## ordered Sn₀.₂₅Si₀.₇₅C [Cm, monoclinic]
SCAN results
remark: doubtful: it includes the strain energy of another functional's geometry
E_form: 0.76 eV per atom